Task: estimate the DFT (LDA) result for calcium-doped ZrO2 in the polar Pca2_1 phase, Ca on 3.12% of cation sites with compensating V_O on 1.56% of O sites ((111) film at -2% biaxial strain, one quasi-random Zr31CaO63 cell) (remark: not checked against measurements).
Answer: mean static k value at fixed strain 24.4, static dielectric constant normal to the film at fixed strain 25.6, mean optical dielectric constant 5.43, long-axis (a) static dielectric constant, strain-clamped 20.2, clamped static relative permittivity along b 24.8 and ε_33^S (static, polar axis c) 28.1

Q: What does r2SCAN+rVV10 give for polar orthorhombic (Pca21) Hf0.5Zr0.5O2 with Sr on 3.12% of the cation sites and compensating vacancies on 1.56% of the O sites ((111) film at +1% biaxial strain, one quasi-random Zr16Hf15SrO63 cell) (remark: not checked against measurements)?
A: The mean static k value at fixed strain is 24.1, the static dielectric constant normal to the film at fixed strain is 23.6, the mean optical dielectric constant is 4.84, the long-axis (a) static dielectric constant, strain-clamped is 20.9, the clamped static relative permittivity along b is 25.5 and the ε_33^S (static, polar axis c) is 25.9.

Q: What does DFT (LDA) give for ytterbium-doped ZrO2 in the polar Pca2_1 phase, Yb on 12.5% of cation sites with compensating V_O on 3.12% of O sites (stress-free, one quasi-random Zr28Yb4O62 cell) (remark: the polar phase is strongly distorted; linear only in small fields; the atoms moved further after the cell was relaxed, which leaves some stress)?
A: The mean static k value at fixed strain is 34.2, the long-axis (a) static dielectric constant, strain-clamped is 22.3, the clamped static relative permittivity along b is 27.8 and the ε_33^S (static, polar axis c) is 52.4.

Q: What does r2SCAN+rVV10 give for t-Hf0.5Zr0.5O2 (space group P42/nmc) with uncompensated vacancies on 1.56% of the O sublattice (clamped to the polar phase's (111) plane at -2% biaxial strain, in its own lowest orientation, one quasi-random Hf16Zr16O63 cell) (remark: this method missed its lab check; the tetragonal cell is distorted, and is tetragonal only on average)?
A: The mean static k value at fixed strain is 23.4, the static permittivity normal to the film at fixed strain, with its fourfold axis at about 55° to the film's normal is 20.2, the lowest principal low-frequency permittivity at constant strain, electronic plus ionic is 16.4, the intermediate principal static dielectric constant at constant strain is 23.4 and the ε_max^S (static, largest principal value) is 30.4.

Q: What does DFT-PBEsol give for m-ZrO2 (space group P21/c) with substitutional La at 3.12% of cation sites and F at 1.56% of anion sites (stress-free, one quasi-random Zr31LaO63F cell)?
A: The mean static k value at fixed strain is 20.9, the lowest principal low-frequency permittivity at constant strain, electronic plus ionic is 17.4, the intermediate principal static dielectric constant at constant strain is 21.5 and the ε_max^S (static, largest principal value) is 23.7.

Task: estimate the r2SCAN+rVV10 result for Sn-substituted HfO2 with the tetragonal P42/nmc structure and an Sn cation fraction of 12.5% (stress-free, one quasi-random Hf28Sn4O64 cell) (remark: this method missed its lab check; the tetragonal cell is distorted, and is tetragonal only on average).
Answer: mean static k value at fixed strain 40.8, lowest principal low-frequency permittivity at constant strain, electronic plus ionic 17.1, intermediate principal static dielectric constant at constant strain 45.0 and ε_max^S (static, largest principal value) 60.4

Task: estimate the DFT-PBEsol result for Ti-substituted ZrO2 with the tetragonal P42/nmc structure and an Ti cation fraction of 6.25% (clamped to the polar phase's (111) plane at -3% biaxial strain, in its own lowest orientation, one quasi-random Zr30Ti2O64 cell) (remark: the same calculation in r2SCAN+rVV10 missed its lab check; the tetragonal cell is distorted, and is tetragonal only on average).
Answer: mean static k value at fixed strain 50.8, static permittivity normal to the film at fixed strain, with its fourfold axis at about 55° to the film's normal 70.7, lowest principal low-frequency permittivity at constant strain, electronic plus ionic 17.9, intermediate principal static dielectric constant at constant strain 40.0 and ε_max^S (static, largest principal value) 94.6

Q: What does DFT-r2SCAN give for baddeleyite-type (P21/c) Hf0.5Zr0.5O2 with Y substituting 6.25% of the cations, dopant-compensating vacancies on 1.56% of the O sites and additional uncompensated vacancies on 3.12% of the O sites (stress-free, one quasi-random Hf15Zr15Y2O61 cell) (remark: not checked against measurements; only r2SCAN+rVV10 found the lowest electronic state)?
A: The mean static k value at fixed strain is 19.6, the mean optical dielectric constant is 5.14, the lowest principal low-frequency permittivity at constant strain, electronic plus ionic is 17.8, the intermediate principal static dielectric constant at constant strain is 19.9 and the ε_max^S (static, largest principal value) is 21.2.

Q: What does DFT-r2SCAN give for Si-substituted Hf0.5Zr0.5O2 with the tetragonal P42/nmc structure and an Si cation fraction of 6.25% (stress-free, one quasi-random Hf15Zr15Si2O64 cell) (remark: the same calculation in r2SCAN+rVV10 missed its lab check; the tetragonal cell is distorted, and is tetragonal only on average; the cell is held, and may deform if free; functionals disagree widely)?
A: The mean static k value at fixed strain is 51.8, the lowest principal low-frequency permittivity at constant strain, electronic plus ionic is 19.9, the intermediate principal static dielectric constant at constant strain is 49.2 and the ε_max^S (static, largest principal value) is 86.2.

Q: What does DFT-HSE06 give for t-ZrO2 (space group P42/nmc) with 6.25% Sc on cation sites, 1.56% compensating V_O and 3.12% uncompensated V_O, each per O site (stress-free, one quasi-random Zr30Sc2O61 cell) (remark: the same calculation in r2SCAN+rVV10 missed its lab check)?
A: The mean static k value at fixed strain is 41.9, the lowest principal low-frequency permittivity at constant strain, electronic plus ionic is 20.2, the intermediate principal static dielectric constant at constant strain is 50.4 and the ε_max^S (static, largest principal value) is 55.1.

Q: What does DFT (LDA) give for N-doped Pca2₁ HfO2 with N substituting on 3.12% of the anion sublattice and compensating O vacancies on 1.56% of O sites ((111) film at -2% biaxial strain, Hf32O61N2 cell) (remark: not checked against measurements)?
A: The mean static k value at fixed strain is 20.3, the static dielectric constant normal to the film at fixed strain is 21.5, the mean optical dielectric constant is 5.26, the long-axis (a) static dielectric constant, strain-clamped is 18.3, the clamped static relative permittivity along b is 21.5 and the ε_33^S (static, polar axis c) is 21.1.

Q: What does DFT-PBEsol give for P21/c Hf0.5Zr0.5O2 with 3.12% of the cations replaced by Mg, charge-balanced by O vacancies at 1.56% site concentration (clamped to the polar phase's (001) plane at +1% biaxial strain, in its own lowest orientation, one quasi-random Zr16Hf15MgO63 cell) (remark: not checked against measurements)?
A: The mean static k value at fixed strain is 19.9, the static permittivity normal to the film at fixed strain, with its long axis along the film's normal and its twofold axis in the film's plane is 16.5, the mean optical dielectric constant is 5.08, the lowest principal low-frequency permittivity at constant strain, electronic plus ionic is 16.2, the intermediate principal static dielectric constant at constant strain is 21.5 and the ε_max^S (static, largest principal value) is 21.8.